Simulation summary

With r2SCAN on r2SCAN+rVV10 geometries, we obtain for a surface Zn atom (bonded to 3 O, and to C of the adsorbate; 0.3 Å above the adsorbate-free surface's top heavy atom) beside the adsorbed product of the step AlMe2(OiPr) → AlMe(OiPr)* + Me* on wurtzite (B4) ZnO with a bare (101̄0) surface (coverage 0.75 per nm²) (remark: the product may have lower forms) a Bader charge of Zn (ground state) of 1.07 e and a Bader charge of Zn (with the core hole, counting its charge) of 1.65 e.